The (001) surface of Ba4GeBr4 in C2/m (10.0 Å film) was studied in r2SCAN, where its surface energy equals 0.12 J/m2.

Within PBEsol, the Heusler GaNi2Ta(110) surface (film 10.4 angstroms in thickness) is found to have a surface energy of 2.19 J/m2.

Within LDA, the (110) surface of scandium sulfide (Sc6S5) in C2/m (film 10.3 angstroms in thickness) (remark: doubtful: it includes the strain energy of another functional's geometry) is found to have a surface energy of 1.43 J/m2.

Within r2SCAN, the (110) surface of Au2CuSn3 in Cmcm (8.3 Å film) is found to have a surface energy of 0.74 J/m2.

Within HSE06, the intermetallic Ba3Au3Ag2(110) surface in Cmcm (film 8.8 angstroms in thickness) (remark: doubtful: it includes the strain energy of another functional's geometry) is found to have a surface energy of 0.54 J/m2.

Within r2SCAN+SOC, the (100) surface of Nb2VSi2 in P4/mbm (13.0 Å film) is found to have a surface energy of 2.73 J/m2.

the intermetallic CaZnGa3(100) surface in I4mm (film 6.2 angstroms in thickness) was studied in PBEsol, where its surface energy equals 0.95 J/m2.

Within r2SCAN, the (010) surface of lanthanum tin germanide (La5Sn2Ge) in Pbam (film 6.3 angstroms in thickness) is found to have a surface energy of 0.93 J/m2.

Within HSE06, the (11-20) surface of zirconium tantalum molybdenum carbide (Zr2TaMoC4) in R3m (film 6.4 angstroms in thickness) (remark: doubtful: it includes the strain energy of another functional's geometry) is found to have a surface energy of 3.10 J/m2.

Within PBEsol, the (010) surface of potassium thallium bromide (KTl2Br3) in Immm (film 6.5 angstroms in thickness) is found to have a surface energy of 0.09 J/m2.

Within PET-OMat-S (machine-learned potential), the (11-20) surface of W4C3 in R-3m (4.5 Å film) is found to have a surface energy of 2.37 J/m2.

Within SCAN+rVV10, the NbZrCGe(11-20) surface in P-3m1 (film 8.1 angstroms in thickness) (remark: doubtful: it includes the strain energy of another functional's geometry) is found to have a surface energy of 2.43 J/m2.

Within optPBE-vdW, the intermetallic BaPdAg2In4(10-10) surface in R-3m (film 5.4 angstroms in thickness) (remark: doubtful: it includes the strain energy of another functional's geometry) is found to have a surface energy of 0.64 J/m2.

Within WC, the (11-20) surface of sodium silver thallium selenide (NaAg2TlSe2) in P-3m1 (film 8.9 angstroms in thickness) (remark: doubtful: it includes the strain energy of another functional's geometry) is found to have a surface energy of 0.39 J/m2.

Within HISS, the Ni2YLa2B2N3(100) surface in I4/mmm (film 7.3 angstroms in thickness) (remark: doubtful: it includes the strain energy of another functional's geometry) is found to have a surface energy of 1.57 J/m2.

the intermetallic YZr3(0001) surface in P6_3/mmc (film 10.4 angstroms in thickness) was studied in vdW-DF2 (remark: doubtful: it includes the strain energy of another functional's geometry), where its surface energy equals 1.32 J/m2.

The (100) surface of Nb2CoSi2 in C2/m (8.4 Å film) was studied in HSE06 (remark: doubtful: it includes the strain energy of another functional's geometry), where its surface energy equals 2.69 J/m2.

the intermetallic RhAg2Zn5(100) surface in I4/mmm (film 9.8 angstroms in thickness) was studied in HSE06 (remark: doubtful: it includes the strain energy of another functional's geometry), where its surface energy equals 1.10 J/m2.

Within PET-OMat-S (machine-learned potential), the (100) surface of barium gold arsenide (BaAu4As2) in C2/m (film 4.0 angstroms in thickness) is found to have a surface energy of 0.51 J/m2.

Within HSE06, the (100) surface of LaAg2Si2 in I4/mmm (6.4 Å film) (remark: doubtful: it includes the strain energy of another functional's geometry) is found to have a surface energy of 1.38 J/m2.

The (001) surface of BaAuGa2 in Cmcm (7.2 Å film) was studied in WC (remark: doubtful: it includes the strain energy of another functional's geometry), where its surface energy equals 0.79 J/m2.

Within r2SCAN+SOC, the Ga3NAsSb(100) surface in Imm2 (film 7.5 angstroms in thickness) (remark: doubtful: it includes the strain energy of another functional's geometry) is found to have a surface energy of 0.38 J/m2.

Within optB88-vdW, the intermetallic BaPtAl2(11-20) surface in R3m (film 10.9 angstroms in thickness) (remark: doubtful: it includes the strain energy of another functional's geometry) is found to have a surface energy of 0.91 J/m2.

Within r2SCAN+SOC, the In2TeMoO8(010) surface in Cmmm (film 10.4 angstroms in thickness) is found to have a surface energy of 0.48 J/m2.